Simulation summary

PBEsol predicts that ScInN2 (space group R-3m) has a directionally averaged long-wavelength refractive index of 3.152.

PBEsol gives KInSe2 (space group I4/mcm) a directionally averaged long-wavelength refractive index of 2.478.

PBEsol predicts that CdZnS2 (space group P-4m2) has a directionally averaged long-wavelength refractive index of 2.505.